Computed values

PBE0-D3(BJ) run on gas-phase reaction ZrI4 + NH3 → ZrI3(NH2) + HI (remark: not checked against measurements) finished: reaction entropy ΔSr (298 K, 1 bar) = 34 J/(mol K)
PBEsol on HSE06 geometries run on α-quartz O2Si, As substitutional on Si neighboring a Sn substitutional on Si, charge 0, spin 1/2, about C1 symmetry, nucleus: Si with 4 O at 1.61 to 1.62 Å, 3.15 Å from the atom with the most spin (remark: this charge is never the stable one) finished: Voronoi spin population of the atom = 0.011 electrons
ωB97M-V/SMD//B3LYP-D4 run on attack of two HF on the Si–O bond of Si(NH2)3–OSiH3 (SiON cluster model) in water, with 3 extra water molecules treated explicitly, 1 mol L⁻¹ preassembled etchant, via an associative pathway (remark: this method missed its lab check) finished: Gibbs free energy of the reactant complex relative to the separated reactants at 25 °C = -8.9 kJ mol⁻¹, Gibbs free energy of the first transition state (Si-F bond formation and H transfer) relative to the separated reactants at 25 °C = 3.0 kJ mol⁻¹, Gibbs free energy of the first intermediate (adduct) relative to the separated reactants at 25 °C = -49.3 kJ mol⁻¹, ΔG of TS2 vs. separated reactants (H transfer, 25 °C) = -43.0 kJ mol⁻¹, free energy of intermediate 2 (an adduct) with respect to the isolated reactants at 25 °C = -74.4 kJ mol⁻¹, Gibbs energy ΔG of transition state 3 (silicon–fluorine bond formation) at 25 °C with respect to the reactants at infinite separation = -52.2 kJ mol⁻¹
r²SCAN run on amorphous In-Zn oxide (In:Zn = 1:2), O atom (bonded to 2 In and 2 Zn; 2.78 Å from the defect) at interstitial H (charge +1; as a hydroxyl; nearest metals Zn at 2.5 Å, In at 2.6 Å, Zn at 2.6 Å, Zn at 2.6 Å and In at 3.0 Å) (remark: not checked against measurements; a learned potential made the glass; includes a lasting rearrangement of the glass; without the cell's charged background, about 0.2 eV higher per unit of positive charge; with the core hole its sign may differ) finished: initial-state contribution to the O 1s binding energy shift from the average over O atoms in the defect-free film = 0.12 eV, ΔEB(O 1s, initial state) with respect to the same site in the defect-free cell = -0.04 eV
r²SCAN+rVV10 run on one F atom on a free-standing graphene sheet with a 21.8° pentagon–heptagon tilt boundary, translocation transition state (remark: bonds of the sheet break open) finished: distance along the surface normal from the sheet mid-plane = 0.09 Å, AIM atomic charge q(F) = -0.66 e, PAW-sphere magnetic moment of F = 0.00 μB, nearest-neighbour F(guest)–C(sheet) separation = 1.38 Å, maximum displacement of the membrane atoms = 1.15 Å, ΔE_def of the membrane = 5.63 eV
RPBE//r²SCAN+rVV10 run on O/Ir(100) with 13.6 O atoms nm⁻² adsorbed on the originally clean surface, reaction O(g) → O(surface), in-plane supercell area: 1.18 nm2 (remark: r2SCAN+rVV10 missed its lab check) finished: ΔEr averaged over coverage from 0 to this value = -4.16 eV
r²SCAN+rVV10 run on free-standing 2H-WSe2 monolayer with Zr at the Se site finished: q at EF = E_VBM + Eg/2 = 0.00 e
ωB97M-V//ωB97X-D3(BJ) run on the gas-phase dissociation ScCl3(NMe3) → ScCl3 + NMe3 (remark: not checked against measurements) finished: bond dissociation energy at 0 K = 1.84 eV
PBEsol on HSE06 geometries run on monoclinic HfO2, Sr substitutional on Hf, charge -1, spin 1/2, about C1 symmetry, nucleus: Hf with 7 O at 2.04 to 2.23 Å, 6.77 Å from the atom with the most spin (remark: this charge is never the stable one) finished: Voronoi spin population of the atom = 0.000 electrons
HSE06 ΔSCF on r²SCAN geometries run on amorphous Ga-Zn oxide (Ga:Zn = 1:1), Ga atom (neighbours O at 1.81, 1.82, 1.83 and 1.86 Å; nearest metal Zn at 2.81 Å; 2.29 Å from the defect) at interstitial H (charge +1; as a hydroxyl; nearest metals Ga at 2.3 Å, Ga at 2.3 Å, Zn at 2.4 Å, Ga at 2.7 Å and Zn at 3.0 Å) (remark: not checked against measurements; a learned potential made the glass; includes a lasting rearrangement of the glass; without the cell's charged background, about 0.2 eV higher per unit of positive charge) finished: ΔBE(Ga 2p) relative to the Ga mean in the defect-free film = -0.15 eV
PW6B95-D3(BJ)//ωB97X-D3(BJ) run on gas-phase ligand-exchange reaction VCl4 + SiH(CH3)3 → VHCl3 + SiCl(CH3)3 (remark: not checked against measurements) finished: H(TS) − H(separated reactants) at 298 K on the doublet (S = 1/2) surface = 68.5 kJ mol⁻¹
r²SCAN+rVV10 run on bare Si(111), with adatoms and rest atoms (2×2), etch step CH2F2(g) → CH2F (on 1 Si) + F (on 1 Si) (CH2F2 breaking its C-F bond), 1.54 nm² cell finished: interatomic F-C distance in the activated complex (bond cleaved by the reaction) = 1.75 Å, minimum possible magnitude of the TS imaginary frequency = 441 cm⁻¹
r²SCAN ΔSCF on r²SCAN+rVV10 geometries run on a-InGaZnO4 functionalized with OH at 6.9 groups/nm², Ta atom (in C8H20N2OTa; bonded to 2 N and O, and to 3 O of the surface) of the adsorbed product of the step O-Ta(NtBu)(NEt2)2* + H2O → O-Ta(NtBu)(NEt2)(OH)* + HNEt2 (earlier: Ta(NtBu)(NEt2)3 binds at O-H and loses NEt2 as HNEt2), adsorbed at an areal density of 0.86/nm² (remark: not checked against measurements; one small patch, and a learned potential made the glass; the surface is metastable, as it has a lower form; the product may have lower forms; less sure for a transition metal in a compound) finished: core-level Ta 4f7/2 binding-energy shift (relative to Ta bonded to 4 N in gaseous Ta(NtBu)(NEt2)3) = 0.13 eV, initial-state part of the Ta 4f7/2 shift (relative to Ta bonded to 4 N in gaseous Ta(NtBu)(NEt2)3) = 0.84 eV, final-state (screening) part of the Ta 4f7/2 shift (relative to Ta bonded to 4 N in gaseous Ta(NtBu)(NEt2)3) = -0.71 eV
GGA-PBEsol run on perovskite BaZrO3 with 1 Zr replaced by Si in a supercell of 8 formula units, σ = 0, P1, pseudocubic axes sorted a ≤ b ≤ c (remark: not checked against measurements; functionals disagree on how polar it is; the cell is polar, so this may be a frozen ferroelectric's response; its symmetry isn't settled; includes local shifts around the defects) finished: polarization P from ionic displacements and formal charges = 4.7 μC cm⁻²
r²SCAN+rVV10 run on clean (110) surface of molybdenum, band of the rock of CH3 bonded to Al (the lower in wavenumber of 2 such; one mode per cell) at the reacting site after the step AlHMe2 → AlMe2* + H*, slab model with a cell area of 1.1 nm² (remark: such values missed their lab check in r2SCAN+rVV10; the product may have lower forms) finished: harmonic frequency ω = 606 cm⁻¹, vibrational wavenumber in the harmonic approximation with hydrogen exchanged for deuterium = 459 cm⁻¹
HISS run on AlN, Ir substitutional on Al, net spin moment: 0 μB for charge +2, 1 μB for charge +1 (remark: such values missed their lab check) finished: 0 K emission peak width (FWHM) for capture of a CBM electron by the +2 charge state = 0.57 eV, 0 K emission peak width (FWHM) for capture of a VBM hole by the +1 charge state = 0.54 eV